1. loss of the CH3CH(CH2)CH3 ligand from Al(CH3CH(CH2)CH3)I2* to form AlI2* and CH3CH(CH2)CH3* on the Al-terminated (110) surface of Al3Ti: optB88-vdW//rev-vdW-DF2 (remark: the same calculation in rev-vdW-DF2 missed its lab check; an adsorbate has partly split) E_a from the adsorbed reactant 0.45 eV
2. the reaction CH3C(C)CHC(CH)CH3* → CH3C(CH)CHC(C)CH2* + H* on Ru(10-15): RPBE//rev-vdW-DF2 E_a from the adsorbed reactant 0.12 eV
3. reaction Al(Me-amd)(C2H5)2* → Al(C2H5)2* + Me-amd* on Al-terminated θ-CuAl2(001), Me-amd: N,N'-dimethylacetamidinate: RPBE//rev-vdW-DF2 (remark: a lower path, on which other bonds change too, may exist; DFT didn't follow the whole path) E_a from the adsorbed reactant 1.29 eV, apparent activation barrier, referenced to the gas-phase reactant 1.37 eV
4. cleavage of hydrogen from surface-bound CH3CH2CH2CH, with CH3CH2CH2C and H both staying adsorbed, on tetragonal WSi2(112) terminated by silicon: optB88-vdW//rev-vdW-DF2 (remark: the same calculation in rev-vdW-DF2 missed its lab check) E_a from the adsorbed reactant 0.75 eV
5. F-transfer step from adsorbed W(C2H5)F2 to the W(110) surface, W(C2H5)F2* → W(C2H5)F* + F*: RPBE//rev-vdW-DF2 E_a from the adsorbed reactant 0.28 eV
6. transfer of one Cl atom from adsorbed cyclo[CH(SiCl3)CHCHCHCH] to the surface, giving cyclo[CH(SiCl2)CHCHCHCH]*, on the silicon-terminated (111) facet of CoSi2: RPBE//rev-vdW-DF2 (remark: the reactant is unbound in this method, so this means little) E_a from the adsorbed reactant 1.29 eV
7. SiH3_ads → SiH2_ads + H_ads on silicon-terminated TaSi2(10-12): RPBE//rev-vdW-DF2 E_a from the adsorbed reactant 0.17 eV
8. elementary step MoO2* → MoO* + O* on Si-terminated MoSi2(10-11) (hexagonal phase): r2SCAN+rVV10//rev-vdW-DF2 (remark: the same calculation in rev-vdW-DF2 missed its lab check) E_a from the adsorbed reactant 0.92 eV
9. NH2N* → NHN* + H* on Hf/N-terminated HfN(100): r2SCAN+rVV10//rev-vdW-DF2 (remark: the same calculation in rev-vdW-DF2 missed its lab check; the program warned about an electronic state) E_a from the adsorbed reactant 0.82 eV
10. H-transfer step from adsorbed CHCC(C)CHCHC to the Ir(211) surface, CHCC(C)CHCHC* → CCHCHC(C)CC* + H*: optB88-vdW//rev-vdW-DF2 (remark: the same calculation in rev-vdW-DF2 missed its lab check) E_a from the adsorbed reactant 0.97 eV
11. reaction Ti(CH3CH(CH3)O)3N* → Ti(CH3CH(CH3)O)2N* + CH3CH(CH3)O* on N/Ti-terminated TiN(100): RPBE//rev-vdW-DF2 E_a from the adsorbed reactant 1.01 eV
12. the reaction CHCHCC* → CHCHC* + C* on Mo/N-terminated β-Mo2N(001): r2SCAN+rVV10//rev-vdW-DF2 (remark: the same calculation in rev-vdW-DF2 missed its lab check; a much lower path may exist) E_a from the adsorbed reactant 1.29 eV